DFT results

We ran r²SCAN on neutral O_i in ZrTi3O8 [Cm] (48-atom supercell, referenced to the pure elements) (remark: doubtful: it includes the strain energy of another functional's geometry) and found that its ΔEf is 0.97 eV.